Simulation summary

r²SCAN predicts that DyCoSi [Pnma] has a small-sphere absorption in water over the 400–700 nm range of 13 μm²/μm³ and a small-sphere absorption in water over the 700–1350 nm range of 5.7 μm²/μm³.
r2SCAN+U shifted to the HSE06 gap gives the lithium iron gallium fluoride LiFeGaF₆ [P4₂nm] an ordinary-ray index of refraction at a wavelength of 589 nm of 1.49 and a nc(589 nm) of 1.51.
r²SCAN gives La2MgGe6 [C2/m] a shortest Ge–Ge distance of 2.48 Å, a minimum magnesium–germanium bond distance d_min of 2.66 Å and a minimum lanthanum–germanium bond distance d_min of 3.21 Å.
r²SCAN gives the tantalum platinum selenide Ta₂Pt₃Se₈ [Pbam] an average electron effective mass of 0.59 m_e.
r²SCAN predicts that Cs₂RbFe(CN)₆ [P2₁/c] has an elastic stiffness C44 of 5.1 GPa, an elastic stiffness C55 of 3.8 GPa, an elastic stiffness C66 of 6.4 GPa, an elastic stiffness C15 of 0.0 GPa, an elastic stiffness C25 of -0.2 GPa and an elastic stiffness C35 of 1.9 GPa.
r2SCAN+U predicts that the potassium thallium plutonium bromide KTl₂PuBr₆ [P2₁/c] has a magnetization of 0.16 T.
r²SCAN predicts that CaAsS₃ [P2₁/c] has a n(As 4s) per atom summed over filled states of 1.4, an occupied As 4s band center relative to the valence band maximum of -12.42 eV, a n(As 4p) per atom summed over filled states of 2.9, a n(S 3p) per atom summed over filled states of 4.8 and an occupied S 3p band center relative to the valence band maximum of -1.86 eV.
r2SCAN+rVV10 predicts that the rubidium actinium telluride RbAcTe₄ [P4/nbm] has an energy above the convex hull of 11 meV atom⁻¹, an energy of cohesion of 3.65 eV per atom, a crystallographic density Dx of 5.86 g/cc and a spin-orbit-corrected formation energy per atom of -1.194 eV per atom.